Simulation summary

Crystal, System, Theory, Remark, Transition level above valence band of amorphous InGaZnO4 (+4/+3) [eV]
oxygen-vacancy–sulfur complex near the interface of an amorphous SiO₂ film on amorphous InGaZnO₄, at a depth of 0.3 Å in amorphous SiO₂ from interface 1, HSE06 hybrid DFT, one site in one model; a metastable level; the passivant doesn't stay bonded at the defect; includes a wider rearrangement of the stack; its depth differs with its charge; this method missed its lab check, 2.36